Simulation summary

[PBE0] HgLi2SiSSe3 (Cm, #8), Cm configuration, 50% heteroatomic pairs (remark: doubtful: it includes the strain energy of another functional's geometry): energy difference ΔE with respect to the Cm arrangement having 67% dissimilar-atom pairs = -0.166 meV per atom
[DFT (PBEsol)] SnIn2CdAs3P (Cc, #9): energy difference ΔE with respect to the Cm arrangement having 67% dissimilar-atom pairs = 12.32 meV per atom
[DFT (r2SCAN)] HgLi2SiS3Se (Cc, #9): energy difference ΔE with respect to the Cm arrangement having 67% dissimilar-atom pairs = 9.575 meV per atom
[PET-OMAD-S (machine-learned potential)] Nb2TaSe6H3 (Cc, #9) (remark: doubtful: it includes the strain energy of another functional's geometry): energy difference ΔE with respect to the Cm arrangement having 67% dissimilar-atom pairs = -0.019 meV per atom
[DFT (LDA)] Cs3PSeS2 (Cm, #8), Cm configuration, 33% heteroatomic pairs (remark: doubtful: it includes the strain energy of another functional's geometry): energy difference ΔE with respect to the Cm arrangement having 67% dissimilar-atom pairs = -0.275 meV per atom
[hybrid DFT (HSE06)] ZnCu2SiSSe3 (Cm, #8), Cm configuration, 50% heteroatomic pairs: energy difference ΔE with respect to the Cm arrangement having 67% dissimilar-atom pairs = 0.485 meV per atom
[PET-OMAD-S+D3(BJ) (machine-learned potential)] ordered Mg0.25Hg0.25Zn0.5Te0.25Se0.75 (P1, #1): energy difference ΔE with respect to the Cm arrangement having 67% dissimilar-atom pairs = -6.337 meV per atom
[M06-SX] CuHg2GaSe3S (Cc) (remark: doubtful: it includes the strain energy of another functional's geometry): energy difference ΔE with respect to the Cm arrangement having 67% dissimilar-atom pairs = -6.012 meV per atom